DFT results

| compound | space group | system | functional | computed band gap [eV] |
|---|---|---|---|---|
| BeZn3Te4 | #8 | Cm order with 46% unlike pairs | PBEsol | 1.5 |